Simulation summary

a fit to the RPA's screening (on r2SCAN's bands) gives Sr2PCl (space group R-3m) an inverse screening length of 1.20 Å⁻¹.
r2SCAN+U gives CeNb2O6 (space group Pbcn) a formation energy of -3.26 eV per atom.